compound & symmetry & system & method & remark & density of states within about 0.4 eV of the Fermi level [states/eV per atom] \\
\hline
A15 V3Pt & Pm-3n, cubic & - & DFT (LDA) & - & 1.243 \\
Cu3Al & P3m1, trigonal & Ga_Al (site 1 of 2), 25% Ga-doped & HSE12s & doubtful: the k-mesh, or the interpolation on it, may be too coarse & 0.256 \\